| compound | space group | theory | calculated band gap E_g [eV] |
|---|---|---|---|
| CdMo6Se8 (cadmium molybdenum selenide) | R-3 | r2SCAN | 0.00 |